Computed values

## AsCSc₃ [Cmcm], neutral V_{C}, 30-atom cell
GGA-PBEsol results
near-Fermi-level density of states (DOS, window half-width ≈ 0.4 eV): 0.804 states/eV per atom

## GeO₈Sn₃ [Cm], neutral Geᵢ, 36-atom cell, from the pure elements
r²SCAN results
remark: doubtful: a label or description may not fit the structure that was computed
formation enthalpy: 1.58 eV

## TiVS3 [P21/m]
BEEF-vdW results
near-Fermi-level density of states (DOS, window half-width ≈ 0.4 eV): 0.694 states/eV per atom

## calcium lanthanum telluride CaLa₃Te₄ [P6₃/mmc]
r²SCAN results
near-Fermi-level density of states (DOS, window half-width ≈ 0.4 eV): 0.571 states/eV per atom

## intermetallic TaNi₂Al₅(100) [I4/mmm], 9.8 Å film
r²SCAN results
work function φ: 4.52 eV

## intermetallic Ir₂RhAl₄ [P2/m]
GGA-PBEsol results
volume per atom: 14.7 Å3/atom

## nickel thallium selenide Ni₂TlSe₂ [I4/mmm]
r²SCAN results
near-Fermi-level density of states (DOS, window half-width ≈ 0.4 eV): 0.939 states/eV per atom

## intermetallic Mg₂Pd₅Au₅ [C2/m], neutral Pd_{Mg}, 36-atom cell, from the pure elements
HSE results
remark: doubtful: it includes the strain energy of another functional's geometry
formation enthalpy: 1.77 eV